Crystal; Space group; Case; Method; Surface energy per unit area [J m⁻²]
D019 MoIr3; -; (10-11) surface, top layer MoIr, then 2 Ir; r2SCAN meta-GGA; 3.25
SrPdTeO6; P312; (11-20) surface, ending in half a plane of O over half a plane of O and O; r2SCAN meta-GGA; 1.61